First-principles data

Task: estimate the r2SCAN+rVV10 result for butanal adsorbed on amorphous SiO2 with 4.1 Si-CH3 per nm² (molecular adsorption, coverage 0.69 nm⁻²) (remark: one small patch, and a learned potential made the glass; at best metastable, as a reacted form is lower in r2SCAN+rVV10).
Answer: E_def,surf 0.02 eV, adsorbate strain energy (distortion/interaction analysis) 0.02 eV, adsorbate-slab interaction energy, excluding deformation energies -0.59 eV and nonlocal vdW term of the adsorption energy -0.36 eV

Task: estimate the r2SCAN+rVV10 result for BuSH adsorbed on Si(100)-(2×1), with one H on each dimer atom (molecular adsorption, coverage 0.85 nm⁻²).
Answer: E_def,surf 0.01 eV, adsorbate strain energy (distortion/interaction analysis) 0.00 eV, adsorbate-slab interaction energy, excluding deformation energies -0.37 eV and nonlocal vdW term of the adsorption energy -0.28 eV